DFT results

- t-hafnia, (100) facet, film thickness 10.8 Å: PBE mean nearest-neighbour (NN) spacing 2.037 angstrom, film thickness measured between the outermost atomic centers 9.421 angstrom, minimum distance between any two atoms 2.012 angstrom
- CoFe, (110) surface slab, t ≈ 12 Å, outermost Fe atoms replaced with Al: LDA mean nearest-neighbour (NN) spacing 2.348 angstrom, thickness between the outermost atoms 10.07 angstrom, d$_{NN}$ between a substituted site and the rest of the film 2.409 angstrom
- CdSnSb$_{2}$ (R3m, No. 160), (11$\bar{2}$0) facet, film thickness 9.3 Å: PBEsol mean nearest-neighbour (NN) spacing 2.775 angstrom, film thickness measured between the outermost atomic centers 8.027 angstrom, minimum distance between any two atoms 2.729 angstrom
- α-tungsten disilicide, (100) facet, film thickness 9.7 Å: PBE mean nearest-neighbour (NN) spacing 2.574 angstrom, film thickness measured between the outermost atomic centers 8.012 angstrom, minimum distance between any two atoms 2.529 angstrom
- MgBeO$_{2}$ (P3m1, No. 156), (11$\bar{2}$0) facet, film thickness 10.5 Å: PBEsol mean nearest-neighbour (NN) spacing 1.680 angstrom, film thickness measured between the outermost atomic centers 9.308 angstrom, minimum distance between any two atoms 1.543 angstrom
- ZrTaC$_{2}$ (P4/mmm, No. 123), (110) facet, film thickness 4.6 Å: PBEsol mean nearest-neighbour (NN) spacing 2.194 angstrom, film thickness measured between the outermost atomic centers 2.291 angstrom, minimum distance between any two atoms 2.115 angstrom
- α-germanium selenide, ultrathin sheet, number of layers: 2: rev-vdW-DF2 mean nearest-neighbour (NN) spacing 2.553 angstrom, thickness between the outermost atoms 8.119 angstrom, average spacing between neighboring layers 5.547 angstrom
- PtPd$_{5}$Si$_{3}$ (Amm2, No. 38), (010) facet, film thickness 5.6 Å: r2SCAN mean nearest-neighbour (NN) spacing 2.377 angstrom, film thickness measured between the outermost atomic centers 4.133 angstrom, minimum distance between any two atoms 2.355 angstrom
- CoAl, (110) film, about 10 Å thick, with Ti for the outermost Al: PBEsol mean nearest-neighbour (NN) spacing 2.427 angstrom, thickness between the outermost atoms 8.267 angstrom, d$_{NN}$ between a substituted site and the rest of the film 2.460 angstrom
- NiAs-type NiBi (P63/mmc), (10-10) surface, 14.2 Å film: PBEsol mean nearest-neighbour (NN) spacing 2.610 angstrom, film thickness measured between the outermost atomic centers 12.79 angstrom, minimum distance between any two atoms 2.539 angstrom
- Ba3Al2Si2 (Immm), (010) surface, 12.8 Å film: PBE mean nearest-neighbour (NN) spacing 2.925 angstrom, film thickness measured between the outermost atomic centers 10.33 angstrom, minimum distance between any two atoms 2.517 angstrom
- B2 VMn, (110) facet, film thickness 8.0 Å: LDA (remark: doubtful) mean nearest-neighbour (NN) spacing 2.373 angstrom, film thickness measured between the outermost atomic centers 5.953 angstrom, minimum distance between any two atoms 2.317 angstrom
- Pb2SnS3 (P21/m), (010) surface, 6.3 Å film: PBE mean nearest-neighbour (NN) spacing 2.625 angstrom, film thickness measured between the outermost atomic centers 4.032 angstrom, minimum distance between any two atoms 2.427 angstrom
- Nb$_{2}$SnPtS$_{8}$, ultrathin sheet: PBE mean nearest-neighbour (NN) spacing 2.466 angstrom, thickness between the outermost atoms 2.922 angstrom, unit-cell edge length a 7.077 angstrom, cell parameter along the b axis 12.65 angstrom, mean Sn–neighbor distance (6 nearest neighbors) 2.602 angstrom, mean Pt–neighbor distance (6 nearest neighbors) 2.438 angstrom
- wurtzite aluminum nitride, (11$\bar{2}$0) facet, film thickness 4.7 Å: PBE mean nearest-neighbour (NN) spacing 1.832 angstrom, film thickness measured between the outermost atomic centers 3.125 angstrom, minimum distance between any two atoms 1.802 angstrom
- FePdNi (Imm2), (010) surface, 3.5 Å film: PBEsol mean nearest-neighbour (NN) spacing 2.401 angstrom, film thickness measured between the outermost atomic centers 1.977 angstrom, minimum distance between any two atoms 2.347 angstrom
- Sn$_{2}$GeSeTe$_{2}$ (P3m1, No. 156), (11$\bar{2}$0) facet, film thickness 8.5 Å: PBEsol mean nearest-neighbour (NN) spacing 2.772 angstrom, film thickness measured between the outermost atomic centers 6.734 angstrom, minimum distance between any two atoms 2.571 angstrom
- lead(II) iodide (P6$_{3}$mc, No. 186), ultrathin sheet, number of layers: 2: PBE+D3(BJ) mean nearest-neighbour (NN) spacing 3.242 angstrom, thickness between the outermost atoms 10.84 angstrom, average spacing between neighboring layers 7.036 angstrom
- WC-type molybdenum mononitride, (11$\bar{2}$0) facet, film thickness 5.7 Å: PBE mean nearest-neighbour (NN) spacing 2.089 angstrom, film thickness measured between the outermost atomic centers 4.154 angstrom, minimum distance between any two atoms 2.058 angstrom
- TiZrO$_{4}$ (P$\bar{4}$2$_{1}$m, No. 113), (100) facet, film thickness 7.2 Å: PBE mean nearest-neighbour (NN) spacing 1.925 angstrom, film thickness measured between the outermost atomic centers 6.805 angstrom, minimum distance between any two atoms 1.821 angstrom
- GaAlSb$_{2}$ (R3m, No. 160), (11$\bar{2}$0) facet, film thickness 6.6 Å: PBE mean nearest-neighbour (NN) spacing 2.689 angstrom, film thickness measured between the outermost atomic centers 4.929 angstrom, minimum distance between any two atoms 2.677 angstrom
- Zr$_{2}$NbMoC$_{4}$ (C2/m, No. 12), (010) facet, film thickness 8.0 Å: PBE mean nearest-neighbour (NN) spacing 2.139 angstrom, film thickness measured between the outermost atomic centers 6.430 angstrom, minimum distance between any two atoms 2.014 angstrom
- MoReS$_{2}$Se$_{2}$ (Cm, No. 8), ultrathin sheet, 1 monolayer: PBE+D3(BJ) mean nearest-neighbour (NN) spacing 2.431 angstrom, thickness between the outermost atoms 3.453 angstrom, unit-cell edge length a 3.151 angstrom, cell parameter along the b axis 5.588 angstrom
- indium antimonide, (110) surface slab, t ≈ 14 Å, outermost Sb atoms replaced with P: LDA mean nearest-neighbour (NN) spacing 2.669 angstrom, thickness between the outermost atoms 11.20 angstrom, d$_{NN}$ between a substituted site and the rest of the film 2.527 angstrom